First-principles data

Within DFT-LDA, La2ZnNiSb2 (space group P-6m2) is found to have a DOS near E_F (about ±0.2 eV) of 0.767 states/eV per atom. Within GGA-PBEsol, MgZrN₂ (space group No. 166) (-1% biaxial strain parallel to (0001)) is found to have a V/N of 11.1 Å3/atom. Ti₂Ni (space group No. 139) was studied in HSE06 hybrid DFT, where its frequency of the lowest Γ-point optical mode (negative values denote imaginary frequencies) equals 169.8 cm-1. Within HSE06 hybrid DFT, Be₂Si₂BiSb₃ (space group No. 5) is found to have a calculated electronic band gap of 0.86 eV.